{"formula": "CmZr2F12", "sg": "#12", "xc": "r2SCAN", "formation energy with spin-orbit coupling [eV/atom]": -3.850, "states at Fermi level with spin-orbit coupling [per eV per atom]": 0.36}
{"formula": "CaMg5Rh2", "sg": "#71", "xc": "r2SCAN", "elastic constant (C44) [GPa]": 9.7, "elastic constant (C55) [GPa]": 32.3, "elastic constant (C66) [GPa]": 36.7}